First-principles data

PBEsol with a finer k-mesh on r2SCAN+rVV10 geometries gives a shorted capacitor of polar (Pca21) Hf0.5Zr0.5O2 (001) between Ta-ended TaN(111) electrodes (8 cation planes thick, ordered alloy, rock-salt TaN strained to fit the film, abrupt single-domain model, polarization counted from cubic fluorite, with 1 O removed for each outermost cation at its top interface, at the bottom electrode) (remark: the same calculation in r2SCAN+rVV10 missed its lab check; an electrode reconstructed; includes any change in the interface's bonding) a change in the electron barrier on polarization switching (pointing away from the electrode minus toward it) of -0.83 eV. DFT-r2SCAN gives an O atom (neighbours Ga at 1.84 Å (which has 3 O), Ga at 1.88 Å (4 O), Zn at 2.17 Å (5 O); 2.23 Å from the defect) at an O vacancy with one H 3.6 Å away (charge 0; as H on metal; the missing O was bonded to 1 In, 2 Ga and 1 Zn; the metals nearest to the vacant site are Ga at 1.8 Å, Zn at 2.7 Å, Ga at 3.0 Å, Ga at 3.4 Å and Ga at 3.7 Å) in amorphous InGaZnO4 of low density (4.75 g/cm³) (remark: not checked against measurements; a learned potential made the glass; this form is never the stable one in HSE06) an isotropic ¹⁷O hyperfine coupling of -94.0 MHz, a principal ¹⁷O hyperfine value (smallest in size) of -76.0 MHz, a principal ¹⁷O hyperfine value (middle in size) of -77.0 MHz and a principal ¹⁷O hyperfine value (largest in size) of -129 MHz. DFT-r2SCAN gives the P63mc phase of ZnO incorporating 2.6×10²¹ Ti atoms per cm³ in place of 6.25% of its Zn atoms (periodic array of neutral dopants, at the undoped r2SCAN lattice, site symmetry m, no spin-orbit coupling) (remark: not checked against measurements; another form is close in energy, and other methods may prefer it) a mean energy of the third-lowest majority-spin Ti d level in the conduction band (above the valence band edge) of 4.53 eV, a bottom of the third-lowest majority-spin Ti d level in the conduction band (above the valence band edge) of 4.06 eV, a top of the third-lowest majority-spin Ti d level in the conduction band (above the valence band edge) of 5.20 eV, a filling of the third-lowest majority-spin Ti d level in the conduction band of 0.0 % and a share on Ti of the third-lowest majority-spin Ti d level in the conduction band of 60 %. LAK on r2SCAN geometries gives a Ga atom (bonded to 5 O at 1.85 to 2.02 Å) in a-InGaZnO (In:Ga:Zn = 2:3:1) (defect-free, quenched sample 8) (remark: such values missed their lab check; a learned potential made the glass) a quadrupole coupling C_Q of ⁷¹Ga of -13.8 MHz. ωB97M-V/C-PCM//B3LYP-D4 predicts that the aqueous cleavage of the Si-O bond of Si(NH2)3-OSiH3 (a cluster model of silicon oxynitride) by water (helped by NH3) (3 further explicit waters, etchant at 1 mol/L, associative path) (remark: this method missed its lab check; in ωB97M-V/SMD it lies below a neighboring minimum, so is no barrier from that side) has a Gibbs energy of the second transition state relative to the separated reactants (H transfer, 25 °C) of 60.8 kJ/mol. DFT-r2SCAN gives zinc blende AlN with Sr on 12.5% of the cation sites and Ge on 12.5% of the cation sites (stress-free, one quasi-random Al36Sr6Ge6N48 cell) (remark: not checked against measurements) a lattice constant a of 4.519 Å. DFT-HSE06 predicts that a Ta interstitial defect in cubic ordered In₀.₂₅Al₀.₇₅P (space group P-43m, #215) (an ordered alloy, with the pure elements as reservoirs) (remark: a lower state may be missing; a hybrid suits this metal reservoir poorly; not checked against measurements) has a formation energy with Fermi level at valence band top (charge -1) of 6.52 eV. PBEsol ΔSCF on r2SCAN geometries predicts that an O atom (bonded to 3 Hf at 2.06 to 2.08 Å; 2.5 Å from the defect's centre; 3.5 Å into the monoclinic HfO2(010) from the electrode's outer plane) at an O vacancy (4.0 Å into the monoclinic HfO2(010) from the electrode's outer plane) in a stack of Mo(110)/m-HfO₂(010)/Mo(110) MIM stack (remark: atoms' shifts narrowly missed their lab check; one small model of the interface) has a core-level O 1s binding-energy shift (relative to the same atom without the defect) of -0.05 eV, an initial-state part of the O 1s shift (relative to the same atom without the defect) of 0.07 eV and a final-state (screening) part of the O 1s shift (relative to the same atom without the defect) of -0.12 eV. DD-PBE0 on HSE06 geometries predicts that Ru at the Al position in w-aluminum nitride (charge 0, spin 1/2, about C1 symmetry, nucleus: Al with 4 N at 1.84 to 1.89 Å, 3.21 Å from the atom with the most spin) has a quadrupole coupling eQVzz/h of ²⁷Al of -2.44 MHz and a net spin on the atom (in its Voronoi cell) of 0.016 electrons. PBEsol on HSE06 geometries predicts that the complex formed by Mg at the Hf position and La at the Hf position in orthorhombic hafnia (space group Pca2₁, #29) (charge 0, spin 1/2, about C1 symmetry, nucleus: Mg with 7 O at 2.00 to 2.46 Å, part of the defect, 2.46 Å from the atom with the most spin) (remark: the electron may be partly the host's own; the isotropic part lacks core polarization) has an isotropic ²⁵Mg hyperfine coupling a of 0.73 MHz and an axial ²⁵Mg hyperfine coupling b (A∥ = a + 2b) of -0.18 MHz. r2SCAN ΔSCF on r2SCAN+rVV10 geometries gives a surface In atom (bonded to 3 As, and to N of the adsorbate; 0.4 Å below the adsorbate-free surface's top heavy atom) beside intact adsorbed SiMe3(NMe2) on bare In₀.₅Ga₀.₅As (110) substrate (coverage 0.69 per nm²) (remark: its lab check passed, but had no case like this; the alloy is an ordered stand-in; its calibration, in a metal, may not carry over) a core-level In 3d5/2 binding energy (from the vacuum level of the adsorbate-free surface, calibrated to one measured line) of 449.14 eV. r2SCAN + a Boltzmann size-effect model gives orthorhombic Nb₅B₆ (space group Cmmm, #65) ((010) top surface, current in that plane and perpendicular to [100], single crystal with fully diffuse surfaces, with the a axis shorter than b) (remark: not checked against measurements; its bulk resistivity comes from a calculation that missed its lab check) a square-wire resistivity at 295 K (5 nm wide) of 43.4 μΩ cm, a square-wire resistivity at 295 K (10 nm wide) of 28.5 μΩ cm and a square-wire resistivity at 295 K (20 nm wide) of 20.8 μΩ cm.